{"formula": "Ti4Zn", "sg": "I4/mmm", "case": "+2.4% biaxial strain in the (100) plane", "xc": "DFT (r2SCAN)", "lowest optical phonon at the zone centre (negative if imaginary) [cm⁻¹]": 113.2}